DFT results

PBEsol + Landauer transport run on substitutional Mn on the Al site of the Σ9(221)[1-10] symmetric tilt grain boundary in CsCl-type NiAl, solute coverage of 1.35 nm⁻² (remark: the same calculation in r2SCAN missed its lab check on pure metals' clean boundaries; a lower structure may exist; what a magnetic solute adds depends strongly on the functional; may not be converged) finished: specific resistance of one spin channel alone (spin up) = 2.16 fΩ m², specific resistance of one spin channel alone (spin down) = 2.21 fΩ m²